Calculated properties

| formula | space group | case | theory | result |
|---|---|---|---|---|
| RuCoMnSb | F-43m, #216 | antimony-121 Mössbauer spectra | r2SCAN | isomer shift at Sb nuclei (InSb standard) 3.88 mm/s; Sb quadrupole interaction eQV_zz 0.00 mm/s |
| TlLaZnTe3 | Cmcm | - | r2SCAN+rVV10 | number of electrons in occupied 3d states per Zn atom 10; DOS-weighted average of E − E_VBM over occupied Zn 3d states -6.89 eV; number of electrons in occupied 5s states per Te atom 1.8; DOS-weighted average of E − E_VBM over occupied Te 5s states -10.44 eV; number of electrons in occupied 5p states per Te atom 4.6; DOS-weighted average of E − E_VBM over occupied Te 5p states -1.81 eV |